DFT results

AM05 run on Y2MnFe3Al4C2 [Fmmm] (remark: doubtful: it includes the strain energy of another functional's geometry) finished: energy of mixing ΔE_mix (reference states: YMn2Al2C and YFe2Al2C, both in space group P4/mmm) = 1.359 meV per atom